First-principles data

Compound, Theory, Remark, Pressure [GPa]
amorphous Si77N23 (mass density 2.402 g cm⁻³), r2SCAN+rVV10, a learned potential made the glass, -2.1
amorphous C18H16N21Si45 (mass density 2.093 g cm⁻³), r2SCAN+rVV10, a learned potential made the glass, -3.3
amorphous Si48C24B17N11 (mass density 2.307 g cm⁻³), r2SCAN+rVV10, a learned potential made the glass, -5.5
amorphous Si64C36 (mass density 2.368 g cm⁻³), r2SCAN+rVV10, a learned potential made the glass, -4.8
amorphous Si49C40N11 (mass density 2.800 g cm⁻³), r2SCAN+rVV10, a learned potential made the glass, -8.6
"amorphous Si58N33O9 (at.%, mass density 2.595 g cm⁻³)", r2SCAN+rVV10, a learned potential made the glass, -1.9
"amorphous B51C49 (at.%, mass density 1.772 g cm⁻³)", r2SCAN+rVV10, a learned potential made the glass, -3.5
amorphous C41H17Si42 (mass density 1.916 g cm⁻³), r2SCAN+rVV10, a learned potential made the glass, -4.5
amorphous C15H8Si77 (mass density 2.190 g cm⁻³), r2SCAN+rVV10, a learned potential made the glass, -3.9
amorphous Si54B34C12 (mass density 2.315 g cm⁻³), r2SCAN+rVV10, a learned potential made the glass, -4.5
amorphous C61B19H12N8 at 2.647 g/cm³, r2SCAN+rVV10, a learned potential made the glass; the glass is under strong stress, 13.0
amorphous Si65N35 (mass density 2.564 g cm⁻³), r2SCAN+rVV10, a learned potential made the glass, -2.4
amorphous C70Si30 at 2.770 g/cm³, r2SCAN+rVV10, a learned potential made the glass, 0.5
amorphous B45H26N29 (mass density 2.031 g cm⁻³), r2SCAN+rVV10, a learned potential made the glass, 3.0
amorphous H48Si30C17N5 at 2.214 g/cm³, r2SCAN+rVV10, a learned potential made the glass, 7.2
amorphous Si48B29H23 at 2.258 g/cm³, r2SCAN+rVV10, a learned potential made the glass, 4.6
amorphous C42H23Si35 (mass density 2.383 g cm⁻³), r2SCAN+rVV10, a learned potential made the glass, -4.1
amorphous Si54N46 at 2.782 g/cm³, r2SCAN+rVV10, a learned potential made the glass, -2.9
amorphous B69H21N10 (mass density 1.824 g cm⁻³), r2SCAN+rVV10, a learned potential made the glass; the alloy has partly unmixed, -2.3
amorphous C72H8Si20 (mass density 2.715 g cm⁻³), r2SCAN+rVV10, a learned potential made the glass, 5.1
amorphous Si66H34 at 2.067 g/cm³, r2SCAN+rVV10, a learned potential made the glass, 3.6
amorphous Si95C5 (mass density 2.349 g cm⁻³), r2SCAN+rVV10, a learned potential made the glass, 0.4
amorphous C40Si60 (mass density 2.417 g cm⁻³), r2SCAN+rVV10, a learned potential made the glass, -7.6
amorphous C46H32Si12B10 at 2.359 g/cm³, r2SCAN+rVV10, a learned potential made the glass, 9.2
amorphous B15H15N40Si30 (mass density 2.541 g cm⁻³), r2SCAN+rVV10, a learned potential made the glass, 1.2
amorphous C53H47 (mass density 1.506 g cm⁻³), r2SCAN+rVV10, a learned potential made the glass, 2.3
amorphous B73H27 (mass density 2.136 g cm⁻³), r2SCAN+rVV10, a learned potential made the glass; the glass is under strong stress; the alloy has partly unmixed, 13.8
amorphous N50Si50 (mass density 3.029 g cm⁻³), r2SCAN+rVV10, a learned potential made the glass, -0.3
amorphous B45Si32N23 (mass density 2.459 g cm⁻³), r2SCAN+rVV10, a learned potential made the glass; the alloy has partly unmixed, -0.1
amorphous C58H32Si10 (mass density 2.470 g cm⁻³), r2SCAN+rVV10, a learned potential made the glass; the glass is under strong stress, 14.5
amorphous H12N11Si77 (mass density 2.251 g cm⁻³), r2SCAN+rVV10, a learned potential made the glass, -0.8
amorphous C71Si29 at 2.052 g/cm³, r2SCAN+rVV10, a learned potential made the glass, -4.3